Simulation summary

monoclinic hafnium dioxide (P21/c, No. 14), Ta_Hf-Sc_Hf complex
functional: HSE
M_tot (q = +1): 1 Bohr magnetons
M_tot (q = 0): 0 Bohr magnetons
M_tot (q = -1): 1 Bohr magnetons
M_tot (q = -2): 2 Bohr magnetons